Computed values

rev-vdW-DF2 predicts that the band of the wag of BH2 bonded to Si (one mode per cell) at the reacting site after the step BH3(g) → BH2* + H* (at an adatom and the nearest rest atom (bare Si and bare Si)) on clean Si(111)-2×2 with adatoms (lateral cell size 1.5 nm²) (remark: the product may have lower forms) has a band position (harmonic approximation) of 845 cm⁻¹.